First-principles data

compound  symmetry  method  remark  excess enthalpy over a mechanical mixture of P422 ZrVTe8 and P422 ZrVS8 [meV atom⁻¹]
ZrVTe3S5  P1  TPSS  doubtful: it includes the strain energy of another functional's geometry  22.63